DFT results

r2SCAN meta-GGA run on low-density non-crystalline InGaZnO4 (mass density 5.24 g/cm³), O atom (bonded to 1 In, 1 Ga and 2 Zn; to 1 Ga and 2 Zn without the defect; 2.15 Å from the defect) at an O vacancy (charge 0; the missing O was bonded to 2 Ga and 1 Zn; nearest metals Ga at 1.5 Å, Ga at 1.6 Å, Zn at 1.9 Å, Zn at 3.1 Å and Ga at 3.7 Å) (remark: not checked against measurements; a learned potential made the glass; with the core hole its sign may differ) finished: O 1s binding energy shift in the initial-state approximation, relative to the O mean in the pristine film = 0.04 eV, initial-state O 1s core-level binding energy shift relative to the same atom in the defect-free structure = 0.46 eV